DFT results

Li4CuBr5 [R3m, #160], Se-on-Br substitution (site 3 of 5), substitution level 1/15 | r2SCAN | substitutional energy: 0.95 eV
Ta6Co7 [R-3m], (10-11) surface, 12.3 Å film | HSE06 | electron work function: 4.15 eV
FeAs4 (010) surface [C2/m, #12], d_slab = 11.2 Å | r2SCAN | average nearest-neighbor distance: 2.360 Å | slab thickness between the outermost nuclei: 9.612 Å | shortest interatomic distance d_min: 2.324 Å
La3ZnN, (11-20) film, about 11 Å thick (on the ordered crystal's own axes), with Lu for the outermost La | WC | computed band gap E_g: 0.00 eV
SeS3 [P1, #1] | r2SCAN+D3(BJ) (remark: doubtful) | hole effective mass (harmonic mean over directions): 0.389 m_0
HfFe6Ga6 [Immm, #71], neutral Ga monovacancy (site 2 of 3), 26 atoms per supercell | PBEsol | electronic DOS in a window of about ±0.4 eV centered on the Fermi energy: 0.638 states/eV per atom | degree of spin polarisation around E_F: -27.92 % | net spin magnetisation per cell: 21.32 Bohr magnetons | highest spin magnetic moment among all atomic sites: 1.922 Bohr magnetons
Ba2ScIrO6 [Fm-3m, #225], S-on-O substitution, substitution level 1/18 | MACE-MPA-0 (machine-learned potential) | substitutional energy: 3.25 eV
V5Ge (010) surface [Cmmm, #65], d_slab = 6.1 Å | r2SCAN | electron work function: 5.04 eV